DFT results

Fe$_5$Co$_2$Pt$_2$Ni (P4/mmm), +1% uniaxial strain along [110] | DFT (PBEsol) | density of states within about 0.2 eV of the Fermi level: 0.815 states/eV per atom | spin polarisation near the Fermi level: -55.22 % | largest spin moment on one atom: 2.756 μB | energy relative to the unstrained cell: 0.629 meV/atom | uniaxial stress, positive in tension: 1.966 GPa
WVCN (Pm), on the lattice of WNbCN | DFT (PBE) | density of states within about 0.2 eV of the Fermi level: 0.734 states/eV per atom
RuPb$_2$TaO$_6$ (Fm-3m) | DFT (r2SCAN) | density of states within about 0.2 eV of the Fermi level: 0.312 states/eV per atom | spin polarisation near the Fermi level: -99.74 % | largest spin moment on one atom: 0.803 μB
Na2Ti2Sb2O (I4/mmm), +3.6% biaxial strain in the (110) plane | DFT (PBE) | density of states within about 0.2 eV of the Fermi level: 0.511 states/eV per atom | largest spin moment on one atom: 0.000 μB | energy relative to the unstrained cell: 11.79 meV/atom | mean in-plane stress, positive in tension: 2.463 GPa
LiAuSn$_2$ (P-3m1), -0.5% uniaxial strain along [0001] | DFT (PBEsol) | density of states within about 0.2 eV of the Fermi level: 0.353 states/eV per atom | mean Fermi velocity: 9.865 10⁵ m/s | energy relative to the unstrained cell: 0.097 meV/atom | uniaxial stress, positive in tension: -0.295 GPa
Nb$_3$Se$_4$, 2D slab | rSCAN | density of states within about 0.2 eV of the Fermi level: 0.603 states/eV per atom
B2 TiCo, -0.75% uniaxial strain along [111] | DFT (PBE) (remark: doubtful) | density of states within about 0.2 eV of the Fermi level: 1.430 states/eV per atom | mean Fermi velocity: 3.094 10⁵ m/s | energy relative to the unstrained cell: 0.359 meV/atom | uniaxial stress, positive in tension: -1.228 GPa
Ti5RuAlC3 (R3m), +1% uniaxial strain along [0001] | DFT (PBE) | density of states within about 0.2 eV of the Fermi level: 0.452 states/eV per atom | energy relative to the unstrained cell: 1.218 meV/atom | uniaxial stress, positive in tension: 2.835 GPa
hexagonal tungsten monocarbide, -1.5% biaxial strain in the (0001) plane | DFT (PBE) | density of states within about 0.2 eV of the Fermi level: 0.132 states/eV per atom | energy relative to the unstrained cell: 13.33 meV/atom | mean in-plane stress, positive in tension: -13.92 GPa
MnGeN$_2$ (manganese germanium nitride) (P3m1), +2% biaxial strain in the (0001) plane, other dimensions held | DFT (PBEsol) (remark: not the ground state) | density of states within about 0.2 eV of the Fermi level: 0.628 states/eV per atom | mean Fermi velocity: 2.576 10⁵ m/s | spin polarisation near the Fermi level: -0.43 % | largest spin moment on one atom: 2.723 μB [experimental value: unstrained MnGeN2 (Pna21): ordered moment = 3.5 μB (for Mn, 298 K)]
Bi$_2$AsTe$_3$ (P-3m1) | DFT (PBEsol) (remark: doubtful: the k-mesh, or the interpolation on it, may be too coarse) | density of states within about 0.2 eV of the Fermi level: 0.722 states/eV per atom
TaMoS$_2$Se$_2$ (P3m1) | rev-vdW-DF2 | density of states within about 0.2 eV of the Fermi level: 0.434 states/eV per atom
ordered VS$_{1.5}$Se$_{0.5}$, 2D slab, +4% biaxial strain in its plane | WC | density of states within about 0.2 eV of the Fermi level: 0.514 states/eV per atom | spin polarisation near the Fermi level: -64.56 % | largest spin moment on one atom: 0.878 μB
ordered Ta$_{0.25}$Nb$_{0.75}$P (Imm2) | DFT (PBEsol) | density of states within about 0.2 eV of the Fermi level: 0.207 states/eV per atom
TiNbN$_2$ (P4/mmm) | RPBE | density of states within about 0.2 eV of the Fermi level: 0.498 states/eV per atom
HfPt$_2$SeTe$_5$ (P3m1) | DFT-LDA | density of states within about 0.2 eV of the Fermi level: 0.294 states/eV per atom
PtPdSi$_2$ (P2$_1$/m), -3% biaxial strain in the (001) plane | DFT (PBEsol) | density of states within about 0.2 eV of the Fermi level: 0.260 states/eV per atom | energy relative to the unstrained cell: 23.25 meV/atom | mean in-plane stress, positive in tension: -8.692 GPa
WC-type hafnium mononitride | RPBE | density of states within about 0.2 eV of the Fermi level: 0.808 states/eV per atom | mean Fermi velocity: 3.300 10⁵ m/s | shear modulus (Hill average): 132.2 GPa | Young's modulus (Hill average): 332.6 GPa | energy relative to the rocksalt structure: 377.2 meV/atom | Poisson's ratio (Hill average): 0.258 [experimental value: HfN (NaCl type, Fm-3m): Young's modulus = 464 GPa; HfN (cubic, Fm-3m): Poisson's ratio = 0.25; HfN (rock salt, Fm-3m): shear modulus = 174 GPa]
Cu$_3$Ag$_3$Sn$_2$ (P4mm) | RPBE | density of states within about 0.2 eV of the Fermi level: 0.297 states/eV per atom
ordered Ti$_{0.5}$Zr$_{0.5}$Si$_2$ (Amm2), on the lattice of TiVSi4 | DFT (PBE) | density of states within about 0.2 eV of the Fermi level: 0.205 states/eV per atom
Pb$_3$Si$_5$ (P3m1) | DFT (r2SCAN) | density of states within about 0.2 eV of the Fermi level: 0.234 states/eV per atom
NbRuCoAl (P4mm), +1% uniaxial strain along [001] | DFT (PBE) | density of states within about 0.2 eV of the Fermi level: 0.776 states/eV per atom | mean Fermi velocity: 2.738 10⁵ m/s | energy relative to the unstrained cell: 1.274 meV/atom | uniaxial stress, positive in tension: 2.276 GPa
LiGaZr$_2$O$_6$ (P4/mmm) | DFT (r2SCAN) | density of states within about 0.2 eV of the Fermi level: 0.509 states/eV per atom
Al$_2$PI (P-6m2) | DFT-LDA | density of states within about 0.2 eV of the Fermi level: 0.363 states/eV per atom
ordered NiSi$_{0.75}$Ge$_{0.25}$ (Pm) | DFT (PBEsol) | density of states within about 0.2 eV of the Fermi level: 0.274 states/eV per atom
ordered Hf$_{0.5}$Zr$_{0.5}$N (R-3m), -2.25% biaxial strain in the (0001) plane | WC | density of states within about 0.2 eV of the Fermi level: 0.291 states/eV per atom | mean Fermi velocity: 8.363 10⁵ m/s
ZrMoN2 (P-6m2) | DFT (PBEsol) | density of states within about 0.2 eV of the Fermi level: 0.576 states/eV per atom | mean Fermi velocity: 2.609 10⁵ m/s
ScFe2 (Fd-3m) | vdW-DF-C09 | density of states within about 0.2 eV of the Fermi level: 0.711 states/eV per atom | spin polarisation near the Fermi level: 16.59 % | largest spin moment on one atom: 1.493 μB
Zr3MoN4 (Cmmm) | DFT-LDA | density of states within about 0.2 eV of the Fermi level: 0.314 states/eV per atom
AlB$_3$P$_4$ (Imm2) | GFN1-xTB (tight binding) | density of states within about 0.2 eV of the Fermi level: 0.143 states/eV per atom
Cd$_2$Sn$_2$S$_3$Te (Pmmm), on the lattice of Pb2Sn2S3Te | DFT (PBE) | density of states within about 0.2 eV of the Fermi level: 0.199 states/eV per atom
TaW$_2$MoN$_4$ (P3m1), +2.4% biaxial strain in the (0001) plane, other dimensions held | PW91 | density of states within about 0.2 eV of the Fermi level: 0.734 states/eV per atom